First-principles data

When an adatom of Ni on free-standing monolayer 2H-WSe2 is calculated with r2SCAN+rVV10 (remark: such values missed their lab check), the charge-state transition level (+/0) referenced to the VBM is -0.13 eV, the charge-state transition level (+/0) under the CBM is 1.83 eV and the position of the +1/0 defect transition level relative to E_vac is -5.48 eV.
When a strontium atom occupying a germanium lattice site in ordered Ge0.25Si0.75 (P-4m2) (alloy with ordered site occupancies) is calculated with G0W0@r2SCAN + r2SCAN relaxation energies (remark: a charge may not be stable; not converged with the cell's size; not checked against measurements), the charge-state transition level (−/2−) referenced to the VBM is 0.99 eV.
When a palladium atom occupying an aluminum lattice site in zinc-blende AlAs (F-43m) is calculated with r2SCAN with HSE06 band edges (remark: less sure for a partly filled d or f shell; a charge may not be stable), the charge-state transition level (−/2−) referenced to the VBM is 1.82 eV and the charge-state transition level (−/2−) under the CBM is 0.27 eV.
When a silicon atom occupying an oxygen lattice site in A-La2O3 (occupying 2d with 4 La and 3 O neighbours at an average 2.60 Å) is calculated with G0W0@r2SCAN + r2SCAN relaxation energies (remark: r2SCAN misplaces the host's 4f levels; the host's gap may be too narrow; not converged with the cell's size; not checked against measurements), the charge-state transition level (0/2−) referenced to the VBM is 4.14 eV.
We ran HISS on a beryllium atom occupying a carbon lattice site in 4H-SiC (C site with quasi-cubic stacking, spin magnetic moments of 0 μB in the +2 charge state and 1 μB in the +1 charge state, with the +1 state in a metastable atomic configuration) (remark: it has rearranged away from the named sites; one charge is never the lowest (negative U); this method missed its lab check) and found that its charge-state transition level (2+/+) referenced to the VBM is 1.76 eV and its charge-state transition level (2+/+) under the CBM is 1.92 eV.
We ran DFT-HSE06 on a selenium atom occupying an oxygen lattice site in m-HfO2 (substitutional on Wyckoff letter e (multiplicity 4), CN(Hf) = 3, CN(O) = 1, overall mean neighbour distance 2.19 Å) (remark: a charge may not be stable; the host's gap may be too narrow) and found that its charge-state transition level (0/2−) referenced to the VBM is 5.66 eV and its charge-state transition level (0/2−) under the CBM is 0.02 eV.
We ran r2SCAN with HSE06 band edges on a chromium atom occupying a gallium lattice site in β-Ga2O3 (Wyckoff letter i, multiplicity 4, bonded to 6 O, mean bond length 2.00 Å) (remark: less sure for a partly filled d or f shell; the carriers may be the host's own; a charge may not be stable; the host's gap may be too narrow; this method missed its lab check) and found that its charge-state transition level (2+/+) referenced to the VBM is 0.59 eV and its charge-state transition level (2+/+) under the CBM is 3.60 eV.
We ran DFT-r2SCAN on interstitial oxygen in InGaZnO4 (P2/m) (ordered cation arrangement, net magnetization 1 μB (q = -1), 0 μB (q = -2)) (remark: one charge is never the lowest (negative U); this method missed its lab check) and found that its charge-state transition level (−/2−) referenced to the VBM is 1.41 eV and its charge-state transition level (−/2−) under the CBM is 0.38 eV.
We ran HISS on Br on O's site in alpha-Al2O3 (R-3c) (net spin 1 μB at charge +4 and 2 μB at charge +3, in a metastable form at charge +3) (remark: it has rearranged away from the named sites; one charge is never the lowest (negative U); the spin is unsure; an unsure charge correction; this method missed its lab check) and found that its charge-state transition level (4+/3+) referenced to the VBM is 2.05 eV and its charge-state transition level (4+/3+) under the CBM is 7.40 eV.
We ran DFT-HSE06 on a ruthenium atom occupying an yttrium lattice site in rhombohedral YOF (remark: less sure for a partly filled d or f shell; the host's gap may be too narrow) and found that its charge-state transition level (0/−) referenced to the VBM is 3.49 eV, its charge-state transition level (0/−) under the CBM is 3.14 eV, its charge-state transition level (−/2−) referenced to the VBM is 4.53 eV, its charge-state transition level (−/2−) under the CBM is 2.10 eV, its charge-state transition level (2−/3−) referenced to the VBM is 5.44 eV and its charge-state transition level (2−/3−) under the CBM is 1.19 eV.
We ran DFT-HSE06 on Ge on N's site in wurtzite AlN (P63mc) (net spin 0 μB at charge +5 and 1 μB at charge +4) (remark: one charge is never the lowest (negative U); an unsure charge correction) and found that its charge-state transition level (5+/4+) referenced to the VBM is 1.50 eV and its charge-state transition level (5+/4+) under the CBM is 4.09 eV.
When Re on Mo's site beside O on S's site in free-standing monolayer 2H-MoS2 is calculated with dielectric-dependent range-separated hybrid r2SCAN (remark: depends on the cell's size; a charge is only barely stable; such values missed their lab check), the charge-state transition level (0/−) referenced to the VBM is 2.70 eV, the charge-state transition level (0/−) under the CBM is 0.05 eV and the position of the 0/-1 defect transition level relative to E_vac is -3.96 eV.